First-principles data

## Ge2SSe (space group P1)
r2SCAN+rVV10 results
crystallographic density Dx: 4.730 g/cm3
mean nearest-neighbour distance: 2.457 Å
cell length a: 4.489 Å
b-axis length: 7.415 Å
unit-cell parameter c: 10.81 Å

## GeN₄SiZr (space group Cm)
GGA-PBEsol results
crystallographic density Dx: 5.408 g/cm3
b-axis length: 5.984 Å
unit-cell parameter c: 5.875 Å
conventional unit-cell parameter β: 123.5 deg
average Zr-site bond length (6 nearest neighbors): 2.163 Å